| crystal | space group | case | method | remark | result |
|---|---|---|---|---|---|
| hexagonal GaN | - | tin-lithium pair (Sn(Ga)–Li(Ga)) | hybrid DFT (HSE06) | - | total magnetisation (charge state 0) 1 Bohr magnetons; total magnetisation (charge state -1) 0 Bohr magnetons |
| HfO2 | Pca21 | Ti on Hf's site next to Zr on Hf's site | hybrid DFT (HSE06) | - | total magnetisation (charge state +2) 2 Bohr magnetons; total magnetisation (charge state +1) 1 Bohr magnetons; total magnetisation (charge state 0) 0 Bohr magnetons; total magnetisation (charge state -1) 1 Bohr magnetons; total magnetisation (charge state -2) 2 Bohr magnetons |
| monoclinic ordered Hf0.5Zr0.5O2 | Pc | lanthanum-fluorine pair (La(Hf)–F(O)), ordered alloy structure | hybrid DFT (HSE06) | the host may rearrange around F_O–La_Hf(+2) | total magnetisation (charge state +2) 2 Bohr magnetons |
| α-Al2O3 | - | zirconium-silicon pair (Zr(Al)–Si(Al)) | hybrid DFT (HSE06) | some electrons of Si_Al–Zr_Al(-3) may be the host's own | total magnetisation (charge state -3) 1 Bohr magnetons |
| Si-I | - | sodium-carbon pair (Na(i)–C(Si)) | hybrid DFT (HSE06) | - | total magnetisation (charge state +1) 0 Bohr magnetons |
| alpha-quartz SiO2 | P3221 | B on Si's site next to Zr on Si's site | hybrid DFT (HSE06) | - | total magnetisation (charge state 0) 1 Bohr magnetons; total magnetisation (charge state -1) 0 Bohr magnetons |
| 4H-SiC | P63mc | gallium-carbon pair (Ga(Si)–C(Si)) | hybrid DFT (HSE06) | - | total magnetisation (charge state 0) 1 Bohr magnetons; total magnetisation (charge state -1) 0 Bohr magnetons |
| A-type La2O3 | - | silicon-hafnium pair (Si(La)–Hf(La)) | hybrid DFT (HSE06) | the host may rearrange around Hf_La–Si_La(+4) | total magnetisation (charge state +4) 2 Bohr magnetons |
| monoclinic ZrO2 | - | nitrogen-magnesium pair (N(O)–Mg(Zr)) | hybrid DFT (HSE06) | Mg_Zr–N_O(+5) has rearranged away from the named sites; Mg_Zr–N_O(+5) may not be converged | total magnetisation (charge state +5) 0 Bohr magnetons |
| monoclinic indium gallium zinc oxide (InGaZnO4) | P2/m | fluorine-lithium pair (F(i)–Li(Zn)), ordered alloy structure | hybrid DFT (HSE06) | Li_Zn–F_i(+2) can rearrange into a lower defect; Li_Zn–F_i can rearrange into a lower defect | total magnetisation (charge state +2) 4 Bohr magnetons |